Calculated properties

* NbIr2 in I41/amd: r²SCAN spectral bandwidth of optical hyperbolicity 0.00 eV, C* 1, CIE L* 82, CIE a* 1, b* 0.0, minimum principal-axis plasma energy ħω_p,min 2.70 eV
* Y2MoO5 in Pnma: r2SCAN+U mass density 6.46 g cm⁻³, energy relative to competing phases 33 meV/atom
* HfTiO4 in P21212: r²SCAN lattice contribution to the thermal conductivity at 300 K, maximized over direction (Boltzmann equation, r2SCAN functional) 6.30 W m⁻¹ K⁻¹
* MnNi5 in Cmmm, (001) surface: r²SCAN surface energy σ 2.50 J m-2